DFT results

crystal & symmetry & method & modulus of rigidity (G) [GPa] & tensile modulus [GPa] \\
\hline
Bi2Cu5B4O14 & P-1 & r2SCAN+U & 34 & 88 \\